DFT results

MgZn2HgSe4 (#25) (+1% biaxial strain in the (001) plane, other dimensions held) was studied in MACE-MPA-0 (machine-learned potential), where its E_strain equals 1.630 meV/atom and its half-trace of the in-plane stress tensor (compression negative) equals 0.973 GPa. T2-MgAl2C2 (-1.2% biaxial strain in the (0001) plane) was studied in GLLB-SC, where its electron effective mass m* equals 0.38 m_0. ReRu (P-3m1) was studied in DFT-PBE, where its lattice parameter along the a axis equals 2.748 Å, its c lattice constant equals 8.771 Å, its ρ equals 16.64 g/cm³, its average nearest-neighbour interatomic distance equals 2.669 Å and its d_min(Ru–any atom) equals 2.669 Å. Within DFT-PBEsol, LaMnZn2 (#123) (spins ferromagnetic) is found to have an electronic DOS in a window of about ±0.4 eV centered on the Fermi energy of 0.778 states/eV per atom, a spin polarization near the Fermi level of -15.19 % and a largest on-site spin moment of 3.328 μ_B. Ba4HfV3O12 (#65) was studied in PBE+U, where its enthalpy of formation equals -3.1 eV per atom. Within DFT-PBE, InGaAlSb3 (#8) (started as Cm (form 2)) is found to have a theoretical energy band gap of 0.3 eV. In the lab, Sb (R-3m) shows a bulk modulus of 40.4 GPa (piston-cylinder compression). Within DFT-PBE, bcc elemental antimony is found to have a bulk modulus of 61 GPa. Measurements on In2O3 (R-3c) find a formation enthalpy of -925.92 kJ/mol (α, 298 K). corundum-type indium sesquioxide (#167) was studied in r2SCAN+rVV10, where its enthalpy of formation equals -1.9 eV per atom. Within DFT (LDA), WTi3Si4 (#25) (at 8 GPa) is found to have an electronic DOS in a window of about ±0.2 eV centered on the Fermi energy of 0.486 states/eV per atom. YScIn2N4 (#8) was studied in DFT-r2SCAN, where its theoretical smallest valence-to-conduction band gap at the same k-point equals 1.718 eV. Within GW (G₀W₀@PBE), HfZr2SiO8 (#6) is found to have a theoretical energy band gap of 4.5 eV. Within GFN1-xTB (tight binding), WMoS2Se2 (P-6m2) (-1% uniaxial strain along [1-100]) is found to have an E_strain of 0.939 meV/atom and a uniaxial stress (+ tensile, − compressive) of -1.652 GPa. Within DFT-PBEsol, Al2PAs (#156) (-1.5% biaxial strain in the (11-20) plane) is found to have a volume per atom of 21 Å3/atom. Within DFT-PBEsol, In2GaSb3 (#44) (-4.5% uniaxial strain along [010], other dimensions held) is found to have a theoretical energy band gap of 0.0 eV. In experiments on RbAu (Pm-3m), a = 4.105 Å (CsCl type) and the density is 6.78 g/cm³ (CsCl type). Within DFT-PBEsol, rubidium auride (RbAu) (#221) is found to have a lattice parameter along the a axis of 4.025 Å, a ρ of 7.190 g/cm³, an average nearest-neighbour interatomic distance of 3.486 Å, a shortest Rb–X distance (X in the first shell) of 3.486 Å and a longest Rb–neighbour distance in the first coordination sphere of 3.486 Å. Lu2TaNbO8 (#3) was studied in HSE06@PBE, where its theoretical smallest valence-to-conduction band gap at the same k-point equals 5.812 eV.